{"formula": "gaseous NiCl2", "case": "N2 bath gas at 100 Pa, reactant at 10 Pa", "xc": "unimolecular rate theory on PBE0-D3(BJ)", "remark": "the same calculation in ωB97M-V missed its lab check on main-group rates; the vapour is mostly oligomers, which may decompose faster; faster routes may be missing", "common logarithm of the upper bound to the total single-step unimolecular thermal decomposition rate by the monomer route in s⁻¹ at 100 °C": -44.2, "common logarithm of the upper bound to the total single-step unimolecular thermal decomposition rate by the monomer route in s⁻¹ at 200 °C": -31.4, "common logarithm of the upper bound to the total single-step unimolecular thermal decomposition rate by the monomer route in s⁻¹ at 300 °C": -23.2, "common logarithm of the upper bound to the total single-step unimolecular thermal decomposition rate by the monomer route in s⁻¹ at 400 °C": -17.9}